Calculated properties

single-atom Cl adsorbate on the Mo(321) facet
functional: rev-vdW-DF2
minimum bond length from adsorbed-species chlorine to surface molybdenum: 2.46 angstrom